{"compound": "InGaZnO4 (amorphous, quench rate = 3 K/ps)", "system": "Ga atom (bonded to 4 O at 1.85 to 1.89 Å) (the higher in coupling of 2 such), defect-free, quenched sample 5", "method": "r2SCAN with semicore states", "remark": "such values missed their lab check; a learned potential made the glass", "quadrupole coupling C_Q of ⁷¹Ga [MHz]": 23.6}